Calculated properties

amorphous InGaZnO4 (cooled at 270 K/ps), Ga atom (bonded to 4 O; 3.52 Å from the defect) at interstitial H (charge -1; as a hydroxyl; nearest metals Zn at 2.4 Å, Ga at 2.4 Å, Ga at 2.5 Å, In at 2.7 Å and Zn at 2.7 Å) / DFT (r2SCAN) (remark: such values missed their lab check; a learned potential made the glass; the structure isn't a minimum in HSE06; it may ionize in a larger cell; metals trap two of the electrons, and in HSE06 such forms are almost never as stable as charge +1) / quadrupole coupling C_Q of ⁷¹Ga 9.8 MHz / field-gradient asymmetry η 0.47
Al(CH3)F* → AlF* + CH3* on Al-terminated Al3Ti(110) / harmonic transition-state theory on rev-vdW-DF2 (remark: this method missed its lab check on barriers) / log10 of the forward rate constant in s⁻¹ (200 °C) 7.0 / log10 of the forward rate constant in s⁻¹ (300 °C) 7.9 / log10 of the forward rate constant in s⁻¹ (400 °C) 8.6 / log10 of the backward rate constant in s⁻¹ (300 °C, per site at unit coverages) 12.6
amorphous SiO2 with 4.1×10¹⁴ OH/cm², reaction O-H* + AlMe2(OiPr) → O-AlMe(OiPr)* + CH4 (AlMe2(OiPr) = isopropoxodimethylaluminium), supercell area of 1.45 nm² / r2SCAN+rVV10 (remark: not checked against measurements; one patch of a glass that a learned potential made; the gaseous product is hardly bound there; the slab has a lower form) / reaction energy (from the separated reactants to the adsorbed products) -2.44 eV
gaseous GeH(OMe)2⁻, singlet, anion of: hydridodimethoxogermanium / ωB97X-D3(BJ) / Hirshfeld charge on the Ge atom -0.03 e / Hirshfeld charge on the lone H on the central Ge -0.16 e / least positive Hirshfeld charge on one methoxo ligand -0.41 e / most positive Hirshfeld charge on one methoxo ligand -0.40 e
diamond-cubic germanium (Fd-3m, #227), interstitial F, charge-state-specific ground-state geometry / hybrid DFT (HSE06) / lowest principal value of the elastic dipole (positive if it expands the crystal) (charge +1, Fermi level at the valence band top) 4.5 eV / middle principal value of the elastic dipole (positive if it expands the crystal) (charge +1, Fermi level at the valence band top) 4.6 eV / highest principal value of the elastic dipole (positive if it expands the crystal) (charge +1, Fermi level at the valence band top) 16.0 eV
a-HfO2 with OH coverage of 6.7 nm⁻², Hf atom (bonded to 4 F, and to 3 O of the surface) of intact adsorbed HfF4, surface coverage 0.84 nm⁻² / HSE06 ΔSCF on r2SCAN+rVV10 geometries (remark: not checked against measurements; one small patch, and a learned potential made the glass; less sure for a transition metal in a compound) / core-level Hf 4f7/2 binding-energy shift (relative to Hf bonded to 4 F in gaseous HfF4) -3.27 eV
3C-silicon carbide, interstitial Ti / DFT (r2SCAN) / Bader charge of the Ti atom (defect charge +4) 1.58 e / Bader charge of the Ti atom (defect charge +3) 1.50 e
diamond cubic silicon, migration of the S interstitial, path: the lowest for long-range travel, charge 0 / hybrid DFT (HSE06) (remark: the same calculation in r2SCAN missed its lab check) / lowest principal value of the saddle's elastic dipole less the ground state's orientation average (positive if it expands the crystal) -9.5 eV / middle principal value of the saddle's elastic dipole less the ground state's orientation average (positive if it expands the crystal) -3.1 eV / highest principal value of the saddle's elastic dipole less the ground state's orientation average (positive if it expands the crystal) 11.3 eV
MeOH adsorbed on diamond(100)-(2×1), with one H on each dimer atom, molecular adsorption, coverage 0.99 nm⁻² / r2SCAN+rVV10 (remark: not checked against measurements) / adsorption energy (negative if bound) -0.22 eV
antipolar o-ZrO2 (100) film (Pbca, freestanding, 3 cation layers thick), bare slab, Miller indices for a 10.1 × 5.3 × 5.1 Å cell / one-shot HSE06 on r2SCAN+rVV10 orbitals and geometries (remark: not checked against measurements; it may have no barrier to the lower form; only metastable; the k-mesh can miss a band edge) / ionisation energy (face with the higher vacuum level) 8.10 eV / ionisation energy (face with the lower vacuum level) 7.76 eV / electron affinity (face with the higher vacuum level) 3.20 eV / electron affinity (face with the lower vacuum level) 2.86 eV / calculated band gap (counting any surface states) 4.90 eV
CH2NH* on Co/Si-terminated CoSi2(110) / detailed balance with unit sticking on optB88-vdW//rev-vdW-DF2 (remark: the same calculation in rev-vdW-DF2 missed its lab check on binding energies) / log10 of the desorption rate constant in s⁻¹ (200 °C) -3.2 / log10 of the desorption rate constant in s⁻¹ (300 °C) 0.3 / log10 of the desorption rate constant in s⁻¹ (400 °C) 2.8
gas-phase dissociative ionization e⁻ + CuH(hfac) → CuH + hfac⁺ (rearranged) + 2 e⁻, hfac: hexafluoroacetylacetonato / PBE0-D3(BJ)//ωB97X-D3(BJ) (remark: not checked against measurements) / thermochemical threshold energy at 0 K 12.88 eV